First-principles data

We ran BEEF-vdW on the (10-10) surface of ZrPd2Sb in P63/mmc (11.5 Å film) and found that its work function is 4.09 eV.
When a (10-10)-oriented surface of alpha-LiIO<sub>3</sub> (t<sub>film</sub> = 4.7 Å) is calculated with DFT-PBEsol, the electron affinity is 1.86 eV.
When a (001) thin film of MgRhZn (thickness t ≈ 14 Å (ordered-cell indices), Ag substitution at the outermost Mg sites) is calculated with mBEEF, the work function is 4.84 eV.
When a neutral Te vacancy (site 2 of 2) in Ag5BiTe6 in C2/m (36-atom cell, from the pure elements) is calculated with r2SCAN+SOC (remark: doubtful: it includes the strain energy of another functional's geometry), the formation energy is 0.42 eV.
We ran WC on a (110)-oriented surface of RuFeRhGa in F-43m, no. 216 (t<sub>film</sub> = 8.4 Å) and found that its calculated band gap is 0.00 eV.
When a nanosheet of YFBr<sub>2</sub> in Immm, no. 71 (layer count 3) is calculated with HSE06+D3, the mean distance to the nearest neighbour is 2.482 Å, the height between the outermost atoms is 17.34 Å and the mean spacing of the layers is 6.753 Å.
When a (110)-oriented surface of Al<sub>2</sub>AsBi in I-42d, no. 122 (t<sub>film</sub> = 6.4 Å) is calculated with DFT (LDA), the work function is 5.01 eV.
We ran DFT-PBEsol on the (110) surface of GdP in Fm-3m (10.0 Å film) and found that its mean distance to the nearest neighbour is 2.775 Å, its distance between the film's outermost nuclei is 8.030 Å and its shortest distance between two atoms is 2.717 Å.
We ran DFT-r2SCAN on N substituting for S in Na2BeS2 in C2/c (1 in 12) and found that its net spin moment of the cell is 1.002 μB and its largest spin moment on one atom is 0.531 μB.
When a (010)-oriented surface of Tl<sub>2</sub>Se<sub>3</sub> in C2/c, no. 15 (t<sub>film</sub> = 9.4 Å) is calculated with WC (remark: doubtful: it includes the strain energy of another functional's geometry), the surface energy is 0.26 J/m2.
We ran DFT (LDA) on GaSbSeTe<sub>2</sub> in Cm, no. 8 (remark: doubtful: the gap is so narrow that the bands may be crossed or inverted) and found that its calculated band gap is 0.14 eV.
We ran DFT-HSE06 on a (110)-oriented surface of Tl<sub>4</sub>ZrTe<sub>4</sub> in C2/m, no. 12 (t<sub>film</sub> = 16.2 Å) and found that its electron affinity is 3.50 eV.
We ran DFT-r2SCAN on a (010)-oriented surface of SrTa<sub>2</sub>O<sub>6</sub> in C2/m, no. 12 (t<sub>film</sub> = 7.7 Å) and found that its surface energy is 0.97 J/m2.
We ran DFT-PBEsol on O substituting for Br in a sheet of RhTeBr (1 in 12) and found that its ionization potential is 5.24 eV.
We ran DFT (LDA) on TlAsS<sub>2</sub> in P-1, no. 2 and found that its electron effective mass is 0.31 m_e.
When a (100)-oriented surface of Ag<sub>2</sub>GaBS<sub>4</sub> in I-4, no. 82 (t<sub>film</sub> = 11.0 Å) is calculated with DFT-HSE06, the mean distance to the nearest neighbour is 2.122 Å, the distance between the film's outermost nuclei is 10.76 Å and the shortest distance between two atoms is 1.877 Å.
When the Ar<sub>i</sub><sup>×</sup> defect in CdIn<sub>4</sub>Sb<sub>4</sub>Se in Cm, no. 8 (30-atom supercell, referenced to the pure elements) is calculated with DFT-PBEsol, the formation energy is 1.51 eV.
When Sc<sub>11</sub>Ti<sub>2</sub>Cu<sub>13</sub>O<sub>26</sub> in P-1, no. 2 (short dopant–dopant distance) is calculated with r2SCAN+D3(BJ)-ATM, the net spin moment of the cell is 2 μB and the largest spin moment on one atom is 0.730 μB.
We ran HISS on the V<sub>Sb</sub><sup>×</sup> defect (site 2 of 2) in CsRbLi<sub>4</sub>Sb<sub>2</sub> in Pmm2, no. 25 (supercell size: 32 atoms) (remark: doubtful: the k-mesh, or the interpolation on it, may be too coarse) and found that its calculated widest gap near the Fermi level is 0.444 eV and its calculated gap between filled and empty levels is 0.444 eV.
When the Ge<sub>Ga</sub> defect in In<sub>3</sub>Ga<sub>2</sub>AlAs<sub>6</sub> in Pmm2, no. 25 (substituted fraction x = 1/4) is calculated with optB86b-vdW (remark: doubtful: it includes the strain energy of another functional's geometry), the substitution energy is 0.97 eV.
When Ag8Si in C2/m is calculated with DFT-PBEsol, the calculated band gap is 0.00 eV.
When a (110)-oriented surface of MgPd<sub>5</sub>Ag<sub>4</sub> in P4/mmm, no. 123 (t<sub>film</sub> = 8.9 Å) is calculated with DFT-PBEsol, the density of states within about 0.2 eV of the Fermi level is 0.426 states/eV per atom.
When Sr<sub>3</sub>Pd<sub>7</sub>In<sub>2</sub> in R-3m, no. 166 is calculated with DFT-HSE06, the density of states within about 0.4 eV of the Fermi level is 0.350 states/eV per atom.
When the V<sub>Ge</sub><sup>×</sup> defect (site 1 of 5) in Sn<sub>6</sub>Ge<sub>5</sub>Si in P3m1, no. 156 (36-atom supercell, referenced to the pure elements) is calculated with DFT-HSE06 (remark: doubtful: it includes the strain energy of another functional's geometry), the formation energy is 0.88 eV.